[DD-r²SCANH] Al2O3 (P63/mmc, #194), at 12 GPa: computed E_gap = 8.5 eV [measured: Al2O3 (phase not stated) at ambient pressure: band gap 8.7 eV (approximate value)]
[HSE] Se5Sn2Sr4Te (C2/m, #12), on the lattice of Ca4Sn2TeSe5: computed E_gap = 1.7 eV